When LaScSn intermetallic in I4/mmm, No. 139 is calculated with DFT (r2SCAN), the interband ε_2 at 0.5 eV is 20, the interband ε_2 at 0.75 eV is 19, the interband ε_2 at 1 eV is 17, the interband ε_2 at 1.25 eV is 18, the interband ε_2 at 1.5 eV is 22 and the interband ε_2 at 2 eV is 16.